DFT results

compound  symmetry  case  theory  remark  result
excess Mo atom in BPSG with B:P:Si = 3:2:14  -  Fermi level at the middle of the band gap  r2SCAN  not checked against measurements; the glass is a bond-switching model; no lower charge was tried  most stable charge state 0.00 e
zinc-blende GeSi  -  Co substitutional on Ge (Co$_{Ge}$), ordered cell, neutral defect with 1 unpaired spin  PBEsol (partly with r2SCAN force constants) + T-matrix and Boltzmann transport  the same calculation in r2SCAN missed its lab check; leaves out scattering by the defect's spin or reorientation; rough, as its electronic state depends on the k-points; the real, disordered material conducts heat much less well  phononic thermal conductivity at 300 K with 1 × 10¹⁷ defects per cubic centimeter 107 W/(m K); κ$_L$ at 300 K with 1 × 10¹⁸ defects/cm³ 96.0 W/(m K); lattice thermal conductivity at 300 K for a defect concentration of 1 × 10¹⁹ cm⁻³ 68.3 W/(m K); lattice contribution to the thermal conductivity at 300 K with 1 × 10²⁰ defects per cm³ 31.5 W/(m K); κ$_L$ at 300 K with 1 × 10²¹ defects/cm³ 10.6 W/(m K)
BN  F-43m  interstitial Fe, charge -1, 1 unpaired electron, no free-carrier scattering, 1e20 defects/cm³  r2SCAN + T-matrix and Boltzmann transport  this method missed its lab check on dopants that give free carriers; the defect's scattering is probably a little low; leaves out scattering by the defect's spin or reorientation  average phonon-defect relaxation rate 1/τ at 3 THz, force-constant change only 0.77 ns⁻¹; average phonon-defect relaxation rate 1/τ at 4 THz, force-constant change only 3.0 ns⁻¹; average phonon-defect relaxation rate 1/τ at 6 THz, force-constant change only 86 ns⁻¹; average phonon-defect relaxation rate 1/τ at 8 THz, force-constant change only 100 ns⁻¹; average phonon-defect relaxation rate 1/τ at 12 THz, force-constant change only 210 ns⁻¹; average phonon-defect relaxation rate 1/τ at 16 THz, force-constant change only 220 ns⁻¹
surface-fluorinated α-Al$_2$O$_3$(0001), 15.3 F nm⁻²  -  ligand transfer F* + SnCl4 → Cl* + SnFCl3, which hands Cl to a top Al atom (originally bonded to 3 O and 3 F), 1.37 nm² surface cell  ωB97M-V//r2SCAN+rVV10  not checked against measurements; a surface atom is also pulled from its site  ΔE from separated reactants to adsorbed products, prior to desorption 2.09 eV
otherwise clean Si(001)-2×1, strained by +3.0% in its plane  -  reaction SiH3* → SiH2* + H* (decomposition of an adsorbed fragment; the group's H moves to a surface Si atom that is two bonds from its site) at the two atoms of one dimer (Si-SiH3 and Si-H), 2.51 nm² cell  rev-vdW-DF2//r2SCAN+rVV10  r2SCAN+rVV10 missed its lab check on barriers; a bare dimer is flat rather than buckled in some state; a spin crossing wasn't calculated; on this stretched face a flat dimer may be lower  activation energy (largest minimum-to-saddle rise) 1.08 eV
bare monoclinic HfO$_2$($\bar{1}$11)  -  reaction ZrCp(NMe2)3 → Zr(C5H5)(NMe2)2* + NMe2* (dissociative adsorption), 1.31 nm² surface cell  rev-vdW-DF2//r2SCAN+rVV10  not checked against measurements; a more strongly bound state lies off this path  E$_{ads}$ before reaction (negative = bound) -2.19 eV
AlN(10$\bar{1}$0) with all Al on-top sites singly occupied by NH$_2$ and all N on-top sites by H  -  band of the bend of NH bonded to three Al (the 3rd highest in wavenumber of 4 such; 2 modes per cell) at the reacting site before the step N-H* + N-Hf(NH2)3* → (N)2Hf(NH2)2* + NH3 (earlier: HfCl4 binds at N-H and loses Cl as HCl, then NH3 replaces the grafted group's Cl with NH2, releasing HCl (three times)), cell area 0.9 nm²  PBEsol  not checked against measurements; another conformer than in r2SCAN+rVV10  absolute IR intensity A per cell (E-field perpendicular to the surface) 48 km/mol
monoclinic Ga$_2$O$_3$  -  Hf substitutional on Ga paired with the O self-interstitial (Hf$_{Ga}$–O$_{i}$), charge 0, spin 1/2, on the Ga site with 6 O at a mean 2.00 Å, about C1 symmetry, nucleus: Hf with 7 O at 2.04 to 2.22 Å, part of the defect, 2.08 Å from the atom with the most spin  PBEsol on HSE06 geometries  this charge is never the stable one  spin-up minus spin-down electron count in the atom's Voronoi cell -0.008 electrons
O vacancy with added 2 F near the interface of Al-doped HfO2/SiO2 on Si(001)  -  0.5 Å into the amorphous SiO2 from interface 2, the first interface of SiO2 with HfO2  r2SCAN  one site in one model; shallow levels aren't counted  charge state stable for all Fermi levels in the Si band gap 0.00 e
gaseous LaCl3(py)  -  name: trichloro(pyridine)lanthanum  ωB97X-D3(BJ)  -  maximum Cl-La-N angle 102 degrees
hydrolysis of the Hf–O bond in the HfO$_2$ cluster model Hf(OH)$_3$-OHf(OH)$_3$ by H2O in aqueous solution  -  hydrolytic cleavage in neat water with 2 additional explicit waters  r2SCAN-D4/SMD//B3LYP-D4  this method missed its lab check; the change with temperature is unreliable; the metal has fewer neighbors than in many solids, so may react far more easily than its film; the metal may hold too few waters; ωB97M-V's barriers on metals are below measured ones; forms with a further bridge, which can be much lower, were left out  log10 of the reaction rate per bond in 1/s from the Eyring equation for pure water at 80 °C 5.9; log10 of the reaction rate per bond in 1/s from the Eyring equation for pure water at 160 °C 7.2
amorphous In-Ga-Zn oxide (In:Ga:Zn = 5:1:3)  -  O atom (neighbours Zn at 1.90 Å (which has 4 O), In at 2.07 Å (5 O), In at 2.11 Å (5 O); 2.89 Å from the defect) at an O vacancy (charge +2; the missing O was bonded to 3 In and 1 Zn; nearest metals Zn at 2.1 Å, In at 2.5 Å, In at 2.6 Å, In at 2.8 Å and Zn at 3.1 Å), 1 eV broadening, energy scale calibrated to ZnO's measured peak  r2SCAN with a full core hole  such values missed their lab check; a learned potential made the glass; includes a lasting rearrangement of the glass  O K-edge XAS peak position (5th of 6 peaks) 540.4 eV; O K-edge XAS peak position (6th of 6 peaks) 544.3 eV
reaction MoH2Cp2* → MoH2(Cp)* + (Cp)* on Mo(321) precovered with 6.6 CO per nm²  -  surface cell area 1.67 nm²  harmonic transition-state theory on optB88-vdW//rev-vdW-DF2  the same calculation in rev-vdW-DF2 missed its lab check on clean surfaces' barriers; the barrier may be too high, as the path starts above the reactants' lowest state; may be too fast, as any rise to the separated fragments isn't counted  common logarithm of the reaction probability per surface collision from the gas phase at 300 °C, layer blocking not included 0.0
CoCl$_2$(10$\bar{1}$4) carrying one additional CoCl$_2$ formula unit  -  added Co atom (originally bonded to 4 Cl) carrying 1 Br (the surface has 1 Cl fewer), 1.49 nm² surface cell  r2SCAN+rVV10  -  net Bader charge on the Co atom 1.10 e; outward shift of the Co atom 0.02 Å; length of the shortest bond between Co and a surface atom 2.26 Å; number of remaining Co–surface bonds 3
the reaction Al(CH3)* → Al* + CH3* on Al/Rh-terminated RhAl(110) precovered with 4.0 Cl per nm²  -  1.01 nm² cell  rev-vdW-DF2  this method missed its lab check on clean surfaces' barriers; the layer rearranges into a higher form than its reference, and a lower one may exist; an adsorbed state may be short-lived; the barrier may be too high, as the path starts above the reactants' lowest state  reverse activation energy relative to the separately adsorbed products 0.34 eV
cubic Cu  Fm$\bar{3}$m  cleavage fracture on a (100) plane decorated with Si_Cu substitutional defects, 3.92 Si atoms/nm² (1 per 4 primitive in-plane cells), charge-neutral supercell, cleavage plane between atomic layers 1.79 Å apart, Si in the crystal prior to cleavage  r2SCAN  -  net Bader charge of silicon 0.12 e; closest Si-Cu contact 2.528 Å
HBr oxidative addition at Rh(Me-amd)(CO) forming RhH(Me-amd)Br(CO) in the gas phase  -  Me-amd: N,N'-dimethylacetamidinate  ωB97X-D3(BJ)  -  Br···H distance for the cleaved bond in the product 3.02 Å; Mayer bond index for the cleaved Br-H bond in the product 0.00; d(Rh–Br) of the new bond in the product 2.43 Å; Mayer bond order between the newly bonded Rh and Br atoms in the product 0.85; d(Rh–H) of the new bond in the product 1.49 Å; Mayer bond order between the newly bonded Rh and H atoms in the product 0.94
amorphous In-Ga-Zn oxide (In:Ga:Zn = 1:2:1)  -  O atom (bonded to 2 Ga and 1 Zn; 3.78 Å from the defect) at interstitial H (charge -1; as a hydroxyl; nearest metals Zn at 2.3 Å, Ga at 2.6 Å, In at 2.7 Å, In at 2.7 Å and In at 2.8 Å)  r2SCAN  not checked against measurements; a learned potential made the glass; metals trap two of the electrons, and in HSE06 such forms are almost never as stable as charge +1; includes a lasting rearrangement of the glass; without the cell's charged background, about 0.2 eV higher per unit of positive charge; with the core hole its sign may differ  O 1s binding energy shift in the initial-state approximation, relative to the O mean in the pristine film 0.00 eV; initial-state contribution to the O 1s binding energy shift, referenced to the same atom with no defect present 0.07 eV
clausthalite (PbSe)  -  Sb substitutional on Se (Sb$_{Se}$), dopant-favourable growth limit, (Δμ_Sb, Δμ_Se) = (0, -1.26) eV with respect to the elements  r2SCAN+rVV10 with HSE06 band edges  not checked against measurements  defect formation energy of the +1 charge state for E$_F$ at the valence band edge 1.35 eV; defect formation energy of the -1 charge state for E$_F$ at the valence band edge 0.81 eV; formation energy for E$_F$ in the middle of the band gap 0.45 eV
amorphous indium-zinc oxide (2:1 In:Zn)  -  O atom (bonded to 4 In; 3.28 Å from the defect) at an O vacancy (charge +2; the missing O was bonded to 2 In and 1 Zn; nearest metals Zn at 1.5 Å, In at 2.1 Å, Zn at 2.7 Å, In at 2.9 Å and Zn at 3.1 Å)  r2SCAN  such values missed their lab check; a learned potential made the glass  ¹⁷O quadrupole coupling constant (C_Q) -1.95 MHz; η$_Q$ 0.23
HfFI$_3$ + HF → HfF$_2$I$_2$ + HI (gas-phase protonolysis)  -  -  transition-state theory with Eckart tunneling on PBE0-D3(BJ)//ωB97X-D3(BJ)  the same calculation in ωB97M-V missed its lab check on rates  log10 rate constant (cm3 molecule-1 s-1, 100 °C, high-P limit) -12.9; log10 rate constant (cm3 molecule-1 s-1, 200 °C, high-P limit) -12.8; log10 rate constant (cm3 molecule-1 s-1, 300 °C, high-P limit) -12.7; log10 rate constant (cm3 molecule-1 s-1, 400 °C, high-P limit) -12.6
the gas-phase dissociative electron attachment e⁻ + SbMe2(NEt2) → SbMe2⁻ + NEt2  -  -  ωB97M-V//ωB97X-D3(BJ)  not checked against measurements  thermochemical threshold at 0 K 1.34 eV
wurtzite GaN  P63mc  Li on Ga's site next to Zn on Ga's site, net spin 1 μB at charge -2 and 0 μB at charge -3  r2SCAN  the pair isn't bound at some charges; other motions may carry the capture; such barriers missed their lab check, and real ones can be far lower  Marcus barrier height for hole trapping at the defect with charge -3 0.54 eV
amorphous In-Ga-Zn oxide (In:Ga:Zn = 10:1:1)  -  In atom (bonded to 5 O at 2.09 to 2.17 Å), defect-free, quenched sample 6  LAK on r2SCAN geometries  such values missed their lab check, which had only other elements; a learned potential made the glass  ¹¹⁵In quadrupole coupling C_Q (eQV_zz/h) -165 MHz